First-principles data

With r²SCAN, we obtain for La2B8O15 (No. 13) a mean Bader basin volume (La) of 17.5 Å³, a mean Bader basin volume (B) of 1.2 Å³ and a mean Bader basin volume (O) of 11.5 Å³.
Calculations on yttrium manganese carbide (YMnC2) (No. 38) with r²SCAN yield a mean Bader basin volume (Y) of 13.8 Å³, a mean Bader basin volume (Mn) of 13.0 Å³ and a mean Bader basin volume (C) of 12.1 Å³.
With r²SCAN, we obtain for intermetallic La2CuZn3 (No. 25) a mean Bader basin volume (La) of 23.4 Å³, a mean Bader basin volume (Cu) of 20.7 Å³ and a mean Bader basin volume (Zn) of 21.7 Å³.
With r²SCAN, we obtain for NiIr2Ge3 (R-3c) a mean Bader basin volume (Ni) of 12.3 Å³, a mean Bader basin volume (Ir) of 19.3 Å³ and a mean Bader basin volume (Ge) of 14.1 Å³.
Calculations on ScMg14In (P4/mmm) with r²SCAN yield a mean Bader basin volume (Sc) of 19.9 Å³, a mean Bader basin volume (Mg) of 19.6 Å³ and a mean Bader basin volume (In) of 46.3 Å³.
With r2SCAN+rVV10, we obtain for cesium indium oxide (Cs8In2O7) (No. 14) a mean Bader basin volume (Cs) of 34.9 Å³, a mean Bader basin volume (In) of 15.2 Å³ and a mean Bader basin volume (O) of 18.3 Å³.
With r²SCAN, we obtain for intermetallic MnPd4Au2 (No. 1) a mean Bader basin volume (Mn) of 11.1 Å³, a mean Bader basin volume (Pd) of 15.8 Å³ and a mean Bader basin volume (Au) of 17.7 Å³.
With r²SCAN, we obtain for intermetallic ZrNb3Ru4 (No. 47) a mean Bader basin volume (Zr) of 12.6 Å³, a mean Bader basin volume (Nb) of 13.6 Å³ and a mean Bader basin volume (Ru) of 19.1 Å³.
With r²SCAN, we obtain for RaYbSi4N7 (P63mc) a mean Bader basin volume (Ra) of 23.6 Å³, a mean Bader basin volume (Yb) of 12.2 Å³, a mean Bader basin volume (Si) of 3.5 Å³ and a mean Bader basin volume (N) of 15.3 Å³.
With r²SCAN, we obtain for BaCaAgZn (F-43m) a mean Bader basin volume (Ba) of 28.7 Å³, a mean Bader basin volume (Ca) of 17.5 Å³, a mean Bader basin volume (Ag) of 37.6 Å³ and a mean Bader basin volume (Zn) of 34.8 Å³.
With r²SCAN, we obtain for ordered Ba0.5Ca0.5Au (No. 194) a mean Bader basin volume (Ba) of 30.8 Å³, a mean Bader basin volume (Ca) of 17.2 Å³ and a mean Bader basin volume (Au) of 36.3 Å³.
Calculations on potassium magnesium plutonium oxide (K2MgPuO6) (No. 225) with r²SCAN yield a mean Bader basin volume (K) of 16.7 Å³, a mean Bader basin volume (Mg) of 4.9 Å³, a mean Bader basin volume (Pu) of 12.2 Å³ and a mean Bader basin volume (O) of 14.2 Å³.
Calculations on intermetallic TiPd3Au4 (No. 71) with r²SCAN yield a mean Bader basin volume (Ti) of 9.6 Å³, a mean Bader basin volume (Pd) of 16.0 Å³ and a mean Bader basin volume (Au) of 18.0 Å³.
Calculations on calcium monofluoride (No. 129) with r2SCAN+rVV10 yield a mean Bader basin volume (Ca) of 25.9 Å³ and a mean Bader basin volume (F) of 14.9 Å³.
Calculations on Pu2ICl3 (C2/m) with r2SCAN+U yield a mean Bader basin volume (Pu) of 25.1 Å³, a mean Bader basin volume (I) of 49.1 Å³ and a mean Bader basin volume (Cl) of 32.7 Å³.
Calculations on Sr2TeCl2 (P-3m1) with r2SCAN+rVV10 yield a mean Bader basin volume (Sr) of 19.6 Å³, a mean Bader basin volume (Te) of 52.6 Å³ and a mean Bader basin volume (Cl) of 32.2 Å³.
Calculations on intermetallic Pt2MnGa (No. 123) with r²SCAN yield a mean Bader basin volume (Pt) of 18.8 Å³, a mean Bader basin volume (Mn) of 9.9 Å³ and a mean Bader basin volume (Ga) of 11.2 Å³.
With r²SCAN, we obtain for EuC6 (P63/mmc) a mean Bader basin volume (Eu) of 25.6 Å³ and a mean Bader basin volume (C) of 8.6 Å³.
With r2SCAN+rVV10, we obtain for C12H12CrO6 (No. 161) a mean Bader basin volume (Cr) of 9.1 Å³, a mean Bader basin volume (H) of 6.0 Å³, a mean Bader basin volume (C) of 9.3 Å³ and a mean Bader basin volume (O) of 16.6 Å³.
With r²SCAN, we obtain for Hf9W4Ni (P63/mmc) a mean Bader basin volume (Hf) of 17.8 Å³, a mean Bader basin volume (W) of 23.3 Å³ and a mean Bader basin volume (Ni) of 21.9 Å³.
Calculations on Na2RaFeV2O8 (C2/m) with r2SCAN+U yield a mean Bader basin volume (Na) of 9.3 Å³, a mean Bader basin volume (Ra) of 26.2 Å³, a mean Bader basin volume (Fe) of 9.1 Å³, a mean Bader basin volume (V) of 7.4 Å³ and a mean Bader basin volume (O) of 16.0 Å³.
With r²SCAN, we obtain for intermetallic V4Ni5 (No. 139) a mean Bader basin volume (V) of 10.6 Å³ and a mean Bader basin volume (Ni) of 12.4 Å³.
Calculations on intermetallic V2Ni9Al (No. 123) with r²SCAN yield a mean Bader basin volume (V) of 9.0 Å³, a mean Bader basin volume (Ni) of 12.0 Å³ and a mean Bader basin volume (Al) of 5.2 Å³.
With r²SCAN, we obtain for intermetallic Ti4ZnBi2 (No. 140) a mean Bader basin volume (Ti) of 13.3 Å³, a mean Bader basin volume (Zn) of 19.6 Å³ and a mean Bader basin volume (Bi) of 34.3 Å³.
With r²SCAN, we obtain for Ba2Ag3P4 (Ibam) a mean Bader basin volume (Ba) of 26.1 Å³, a mean Bader basin volume (Ag) of 19.4 Å³ and a mean Bader basin volume (P) of 24.1 Å³.
Calculations on Sr3Ca (P4/mmm) with r²SCAN yield a mean Bader basin volume (Sr) of 48.1 Å³ and a mean Bader basin volume (Ca) of 68.3 Å³.
With r²SCAN, we obtain for intermetallic TaW2 (No. 139) a mean Bader basin volume (Ta) of 14.5 Å³ and a mean Bader basin volume (W) of 17.4 Å³.
Calculations on Cr(NH3)2HP2O7·3H2O (P-1) with r2SCAN+U+rVV10 yield a mean Bader basin volume (N) of 14.4 Å³, a mean Bader basin volume (H) of 2.3 Å³, a mean Bader basin volume (Cr) of 7.9 Å³, a mean Bader basin volume (P) of 2.9 Å³ and a mean Bader basin volume (O) of 16.8 Å³.
With r²SCAN, we obtain for titanium copper boride (Ti2CuB2) (No. 65) a mean Bader basin volume (Ti) of 9.3 Å³, a mean Bader basin volume (Cu) of 15.7 Å³ and a mean Bader basin volume (B) of 9.8 Å³.
Calculations on (C12H10O4N2)Cl2 (C2) with r2SCAN+rVV10 yield a mean Bader basin volume (C) of 8.9 Å³, a mean Bader basin volume (H) of 3.9 Å³, a mean Bader basin volume (O) of 17.0 Å³, a mean Bader basin volume (N) of 13.8 Å³ and a mean Bader basin volume (Cl) of 34.1 Å³.
Calculations on Cs2Ca(TeO3)2 (R-3m) with r²SCAN yield a mean Bader basin volume (Cs) of 33.2 Å³, a mean Bader basin volume (Ca) of 12.1 Å³, a mean Bader basin volume (Te) of 20.3 Å³ and a mean Bader basin volume (O) of 18.2 Å³.
With r²SCAN, we obtain for ordered Ba0.2Sr0.8NbO3 (No. 123) a mean Bader basin volume (Ba) of 21.2 Å³, a mean Bader basin volume (Sr) of 16.6 Å³, a mean Bader basin volume (Nb) of 9.8 Å³ and a mean Bader basin volume (O) of 13.0 Å³.